Simulation summary

crystal	space group	system	functional	remark	result
trigonal Pb₅SnS₅Te	No. 156	Bi_Sn center, on 1 of 4 sublattice sites	DFT (LDA)	-	theoretical gap between filled and empty levels 0.000 eV
hexagonal molybdenum gallium carbide (Mo₂Ga₂C)	No. 194	Al_Ga center, on 1 of 16 sublattice sites	DFT (LDA)	doubtful: it includes the strain energy of another functional's geometry	substitution energy 0.01 eV
Cs2PbSnGeTe4	Cm	-	SevenNet-l3i5 (machine-learned potential)	-	bulk modulus 16 GPa
orthorhombic ZrSnS₃Se	No. 44	Nb_Sn center, on 1 of 4 sublattice sites	DFT-PBEsol	-	substitution energy -2.20 eV